Calculated properties

compound; space group; case; expt.; method; result
FeRu₃Zn₂Ge₂; I4mm; -; -; DFT (PBE); "length of lattice vector a 4.278 angstrom; lattice parameter c 11.97 angstrom; D_calc 9.628 g/cm3; mean nearest-neighbor separation 2.565 angstrom"
Ge₃Si₃N₈; Imm2; +0.75% (100) biaxial strain; -; r2SCAN meta-GGA; "length of lattice vector a 5.616 angstrom; unit-cell edge length b 5.696 angstrom; lattice parameter c 8.040 angstrom; D_calc 5.348 g/cm3; mean nearest-neighbor separation 1.862 angstrom; shortest bond length from Si to its first coordination sphere 1.792 angstrom"
Li6CO; P-6m2; -; -; DFT (PBE); "length of lattice vector a 3.704 angstrom; lattice parameter c 6.570 angstrom; D_calc 1.482 g/cm3; mean nearest-neighbor separation 2.094 angstrom"
Gd₂Pt₃Ga₁₀; P4/mbm; -; -; PBE+U; "length of lattice vector a 8.979 angstrom; lattice parameter c 6.807 angstrom"
ScNbO4; Cmmm; +3% uniaxial strain along [010]; -; DFT (PBE); "length of lattice vector a 6.708 angstrom; unit-cell edge length b 7.127 angstrom; lattice parameter c 3.112 angstrom; D_calc 4.506 g/cm3; mean nearest-neighbor separation 2.012 angstrom; shortest bond length from O to its first coordination sphere 1.975 angstrom"
aluminum diboride; P6/mmm; -; a = 3.005, c = 3.245 Å, density = 3.17 g/cm³ (hexagonal, X-ray); DFT (PBE); "length of lattice vector a 3.010 angstrom; lattice parameter c 3.287 angstrom; D_calc 3.130 g/cm3; mean nearest-neighbor separation 1.956 angstrom"
Dy₃Mn₂C₆; P6₃/m; -; -; DFT (PBE); "length of lattice vector a 8.094 angstrom; lattice parameter c 4.966 angstrom"
InAlP₂; P-4m2; under uniaxial strain of -0.5% in the [001] direction; -; DFT (PBEsol); "length of lattice vector a 4.015 angstrom; lattice parameter c 5.636 angstrom; D_calc 3.724 g/cm3; mean nearest-neighbor separation 2.419 angstrom; shortest bond length from Al to its first coordination sphere 2.384 angstrom; longest Al–X distance (X = first-shell neighbor) 2.384 angstrom"
TaNb₅N₆; Cm; -; -; DFT (PBE); "length of lattice vector a 12.28 angstrom; unit-cell edge length b 2.981 angstrom; lattice parameter c 7.596 angstrom; D_calc 9.419 g/cm3; mean nearest-neighbor separation 2.206 angstrom; interaxial angle β in the conventional cell 112.4 deg"
CoNi; P2/m; -; -; DFT (PBEsol); "length of lattice vector a 4.254 angstrom; unit-cell edge length b 2.437 angstrom; lattice parameter c 8.110 angstrom; D_calc 9.428 g/cm3; mean nearest-neighbor separation 2.432 angstrom; interaxial angle β in the conventional cell 99.71 deg"
B2NP; Amm2; at 3 GPa; -; r²SCAN+D3(BJ); "length of lattice vector a 6.558 angstrom; unit-cell edge length b 2.818 angstrom; lattice parameter c 15.00 angstrom; D_calc 2.393 g/cm3; mean nearest-neighbor separation 1.572 angstrom; shortest bond length from N to its first coordination sphere 1.408 angstrom"
Ir7Pt; Cmmm; +2.4% biaxial strain in the (010) plane; -; r2SCAN meta-GGA; "length of lattice vector a 5.592 angstrom; unit-cell edge length b 7.574 angstrom; lattice parameter c 5.596 angstrom; D_calc 21.59 g/cm3; mean nearest-neighbor separation 2.732 angstrom; shortest bond length from Pt to its first coordination sphere 2.750 angstrom"